Simulation summary

rev-vdW-DF2 run on isolated Ir adatom on Cl-terminated Si(100)-(2×1) (one Cl per dimer atom), including reactions with the surface (remark: the same calculation in r2SCAN+rVV10 missed its lab check; an atom lies within the surface; it reacts with the surface, and a lower structure may well be missing) finished: energy required to remove the adatom from the surface to vacuum as a free atom = 6.04 eV